GGA-PBEsol predicts that NbAsS [Immm] (-1.5% [001] uniaxial strain) has a volume of 16.9 Å³ per atom.